* CaAlSiO4F (C2/c, #15): HSE bulk modulus B0 137 GPa
* Pd5CuAs (P4/mmm, #123), Pd_Cu⁰, 28-atom cell: r²SCAN density of states within about 0.4 eV of the Fermi energy 0.567 states/eV per atom
* IrAg2CuAl4 (P3m1, #156), (11-20) surface, 6.3 Å film: r²SCAN (remark: doubtful: the cells may differ in a second way, such as a distortion that only some of them made, so their differences needn't come from the stated change) surface energy 1.35 J/m²
* Ba2Y2SbAs (Cmcm): GGA-PBEsol average volume per atom 32.2 Å³/atom